LDA run on monoclinic Cd₄S₂SeTe [Pm], neutral antisite tellurium on the cadmium sublattice (next to 1 S, 1 Se and 2 Te), 32-atom supercell, elemental reference states (remark: doubtful: it includes the strain energy of another functional's geometry) finished: formation energy = 2.57 eV
PBE+D3 run on monoclinic Sb₄SSeTe₄ [Pm], two-dimensional (2D) nanosheet, thickness of 2 layers (remark: doubtful) finished: ionisation energy = 5.33 eV